First-principles data

According to r²SCAN-D4//ωB97X-D3(BJ), the exchange reaction WOF4(g) + SiCl(CH3)3(g) → WOClF3(g) + SiF(CH3)3(g) (remark: not checked against measurements) has a ΔH of reaction at 298 K of -14.2 kJ/mol.

At the ωB97M-V/C-PCM//B3LYP-D4 level, the aqueous cleavage of the Ge-O bond of Ge(OH)3-OH by HF with H3O⁺ (3 further explicit waters, etchant at 1 mol/L, its parts already together, associative path) (remark: this method missed its lab check) shows an activation free energy at 25 °C (largest rise from the reactants or any earlier minimum) of 34.6 kJ/mol and a log₁₀(k_TST/s⁻¹) per bond (25 °C, [preassociated etchant] = 1 M) of 6.7.

At the optB88-vdW//rev-vdW-DF2 level, the reaction SiH3N(C(CH3)(NCH(CH3)2))(CH(CH3)2)* → iPr-amd* + SiH3* on Ni/Si-terminated NiSi(010) (axes b < a < c) (iPr-amd: N,N'-diisopropylacetamidinate) (remark: the same calculation in rev-vdW-DF2 missed its lab check; a lower, chelated state may have been missed; the surface itself rearranges; the barrier may be too low, as DFT didn't follow the whole path) shows an activation energy from the adsorbed reactant of 0.99 eV.

At the r²SCAN+rVV10 level, a gain peak (mostly the N-H stretch of hydrogen-bonded NH bonded to Mo and Si) in the infrared difference spectrum (after less before, reacting groups only, field normal to the surface, 20 cm-1 line width) of the step N-H* + Mo(NtBu)2(NMe2)2 → N-Mo(NtBu)2(NMe2)* + HNMe2 on NH2/NH-terminated β-Si3N4(0001) (6.0 NH2 nm⁻², 6.0 NH nm⁻²) (supercell cross-section 1.5 nm²) (remark: such values missed their lab check in r2SCAN+rVV10; the product may have lower forms) shows a harmonic frequency ω of 3341 cm-1.

At the DFT-HSE06 level, Fe on the Ga site paired with Sn on the Ga site in wurtzite GaN [No. 186] (charge +1, spin 5/2, about Cs symmetry, nucleus: Ga with 4 N at 1.95 Å, 3.18 Å from the atom with the most spin) (remark: the isotropic part lacks core polarization) shows a gallium-69 contact hyperfine constant of 4.76 MHz and an axial hyperfine coupling constant b of ⁶⁹Ga (with A∥ = a + 2b) of 1.15 MHz.

At the DFT-HSE06 level, Mg on the Si site paired with a missing C atom in 4H-SiC [No. 186] (global-minimum configuration found for each charge state) (remark: not checked against measurements) shows a defect relaxation volume in charge state -1 at EF = E_VBM of 4.4 Å³, a relaxation volume for q = -1, EF at the CBM of 4.0 Å³, a slope of defect formation energy vs. (001) biaxial tensile strain, charge state -1, Fermi level at VBM of 11 meV/%, a dE_f/dε for uniaxial stress ∥ [100] (ε > 0 in tension, q = -1, EF = E_VBM, min. over orientations) of -11 meV/% and a maximum strain derivative of the defect formation energy over orientations, uniaxial tension along [100], charge state -1, Fermi level at the VBM of 35 meV/%.

At the RPBE on r²SCAN geometries level, vacancy-mediated Ti diffusion in ZrC [No. 225] (Zr sublattice, paired with V_Zr, rich limits at the elemental references or the onset of spontaneous vacancy formation, other compounds not considered) (remark: the same calculation in r2SCAN missed its lab check; a lower path may be missing; diffusion in real samples may be far faster) shows an Ea for diffusion, equilibrium cv, Zr-rich of 10.99 eV and an Ea for diffusion, equilibrium cv, C-rich of 10.11 eV.

According to r²SCAN+rVV10//rev-vdW-DF2, Pt(PF3)* → Pt* + PF3* on the Si-terminated PtSi(011) surface (b < a < c setting) with 10.1 Si nm⁻² preadsorbed (cell cross-section 1.58 nm^2) (remark: this method puts whole depositions too far uphill; the surface itself rearranges) has a ΔE_rxn (species adsorbed separately) of 0.94 eV.

According to r²SCAN ΔSCF on r²SCAN+rVV10 geometries, a C atom (in C9H17N2Zr; bonded to H, 2 C and Zr; one of 5 alike) of the adsorbed product of the step O-H* + ZrCp(NMe2)3 → O-Zr(C5H5)(NMe2)2* + HNMe2 on hydroxylated monoclinic HfO2(-111) surface (2.3 terminal OH/nm², 2.3 bridging OH/nm²) (adsorbed at a surface density of 0.76 × 10¹⁴ per cm²) (remark: its lab check passed, but had no case like this; the product may have lower forms) has a C 1s BE (vs. E_vac of the adsorbate-free surface, one-point calibration to experiment) of 289.62 eV.

At the r²SCAN molecular dynamics level, one impact of a neutral 35 eV Ar atom on initially clean buckled-dimer Si(100)-p(2×2) with 10.2 Cl atoms added per nm² (perpendicular incidence, path 1.55 Å from one Cl lying 0.7 Å below the top and 1.81 Å from a second Cl lying 1.9 Å below the top, slab temperature 0 K) (remark: not checked against measurements; a longer run might end differently; one trajectory, not a mean) shows a number of the slab's original bonds that stay broken between surviving atoms after relaxing of 2 and a bond formation count in the slab between the remaining atoms, after relaxing of 2.

According to r²SCAN molecular dynamics, a recoiling F atom in AlF3 (α-AlF3 structure, bonded to 2 Al, 176-atom cell at 0 K, kicked about 3° off [-1010], 78° from pointing at a bonded neighbour, on a line that passes 0.2 Å from the F atom 3.4 Å ahead) (remark: not checked against measurements; from the kinematics of one head-on collision with a free atom) has a threshold Xe ion energy for any lasting displacement damage of 44.6 eV and an E_min of electrons to transfer Ed (any surviving defect) of 149 keV.

According to DFT-r2SCAN, an In atom (bonded to 5 O; 2.81 Å from the defect) at interstitial H (charge -1; as H on metal; nearest metals Zn at 1.6 Å, Zn at 2.2 Å, Zn at 2.7 Å, In at 2.8 Å and Zn at 3.0 Å) in amorphous indium-zinc oxide (2:1 In:Zn) (remark: such values missed their lab check, which had only other elements; a learned potential made the glass; usually not the lowest form at this charge; includes a lasting rearrangement of the glass) has an indium-115 quadrupolar coupling C_Q of 351 MHz and a quadrupole asymmetry parameter η of 0.58.